First-principles data

| compound | space group | case | theory | remark | result |
|---|---|---|---|---|---|
| diamond cubic Si | Fd-3m | Ga on Si's site next to In on Si's site, charge -1, spin 1/2, about C3v symmetry, nucleus: Ga with 3 Si at 2.36 to 2.37 Å and 1 In at 2.68 Å, part of the defect and with the most spin | DD-PBE0 on HSE06 geometries | the isotropic part lacks core polarization | isotropic ⁶⁹Ga hyperfine coupling a 21.5 MHz; axial ⁶⁹Ga hyperfine coupling b (A∥ = a + 2b) 77.6 MHz |
| amorphous Si3N4 with 4.3×10¹⁴ cm⁻² NH2 and 4.3×10¹⁴ cm⁻² NH | - | reaction N-H* + Ru(cymene)(chd) → N-Ru(cymene)(chd·H)* (Ru(cymene)(chd) = (1,3-cyclohexadiene)(p-cymene)ruthenium) at a full inhibitor layer of acetic acid (bound by AcOH + NH2* → C2H3O2* + NH3; 4.3 per nm²), in-plane cell area 1.16 nm² | r²SCAN+rVV10 | a spectator ligand has slipped on or left its metal; one patch of a glass that a learned potential made; the slab has a lower form | Bader charge of the reacting N atom at the transition state -2.04 e; Bader charge of the reacting H atom at the transition state 0.22 e; Bader charge of the reacting Ru atom at the transition state 0.64 e; Bader charge of the reacting C atom at the transition state -0.12 e |
| cadmoselite (cadmium selenide) | - | B substitutional on Se (B_Se) | r²SCAN+rVV10 with HSE06 band edges | a further charge may be stable | highest stable charge 3 e; lowest stable charge -1 e |
| Cu(111) (clean surface) | - | reaction Hf(NMe2)4 → C8H23HfN4* + H* (by C-H scission; Hf(NMe2)4 = tetrakis(dimethylamido)hafnium) at a full inhibitor layer of butylphosphonic acid (bound by BuPO3H2 → PC4H10O3* + ½ H2; 5.4 per nm²), less one molecule per cell,, lateral cell area 1.48 nm², under 10 Pa of gas | transition-state theory on r²SCAN+rVV10 | not checked against measurements; a surface atom is drawn up, over an unknown barrier; from a constrained structure, not a true saddle; the inhibitors move aside, over an unknown barrier; the reference layer relaxed to a lower form; with estimated vibrations | log10 of the prefactor of the reaction from the adsorbed state in s⁻¹ (250 °C) 9.9; log10 of the rate constant of the reaction from the adsorbed state in s⁻¹ (250 °C) -21.4 |
| Be–I bond cleavage on electron attachment to gas-phase BeI giving I⁻ and neutral Be | - | - | PBE0-D3(BJ)//ωB97X-D3(BJ) | not checked against measurements | thermochemical threshold energy at 0 K -0.38 eV |
| gas-phase dissociative ionization e⁻ + Ti(NH2)2(NMe2) → Ti(NH2)2 + NMe2⁺ + 2 e⁻ | - | - | CCSD(T)//ωB97X-D3(BJ) | not checked against measurements; a ground state's spin is unsure; the ion is taken intact, though it has a lower isomer | thermochemical threshold energy at 0 K 12.80 eV |
| O(2×1)/Mo(110) with threefold-hollow adsorption at θ_O = 0.5 | - | surface O atom (bonded to 3 Mo, and to Si of the adsorbate; 0.3 Å above the adsorbate-free surface's top heavy atom) beside reacted SiF4 (split into F3Si (on O) and F (on Mo)), surface coverage 0.89 nm⁻² | RPBE ΔSCF on r²SCAN+rVV10 geometries | its lab check passed, but had no case like this; other products may be lower | core-level O 1s binding energy (from the Fermi level, calibrated to one measured line) 531.99 eV |
| Al(N(CH3)2)3* + Ta(CH3)3Cl2* → Al(N(CH3)2)3Cl* + Ta(CH3)3Cl* on the Al-terminated Al3Ta(110) surface | - | - | rev-vdW-DF2 | this method missed its lab check; an adsorbed state has a lower form, perhaps behind a barrier | activation barrier from the separately adsorbed reactants 0.41 eV |